Computed values

At the r2SCAN+rVV10 level, CuSr$_2$SbP (Cmc2$_1$) shows an electrons per atom (filled shells, Cu 3d) of 9.7, a band centre from the Fermi level (filled shells, Cu 3d) of -2.83 eV, an electrons per atom (filled shells, Sb 5s) of 1.8, a band centre from the Fermi level (filled shells, Sb 5s) of -8.65 eV, an electrons per atom (filled shells, Sb 5p) of 4.5 and a band centre from the Fermi level (filled shells, Sb 5p) of -1.62 eV.